Computed values

Task: estimate the TASK result for interstitial O near the interface of amorphous HfO2 on amorphous In2O3 (1.7 Å into the amorphous HfO2 from interface 2, bonded to 2 In + 1 O at charge +2, bonded to 2 Hf + 1 In at charge -2) (remark: one site in one model; a metastable level in HSE06; includes a wider rearrangement of the stack; the defect moves or rebonds away from this site; not converged with the cell's size; the same calculation in HSE06 missed its lab check).
Answer: transition level above valence band of amorphous In2O3 (-1/-2) 0.37 eV